Computed values

LiYTl2 [Fm-3m]
functional: phonons alone in r²SCAN, at 300 K
electronic mean free path ℓ at T = 300 K calculated with r²SCAN: 9.9 nm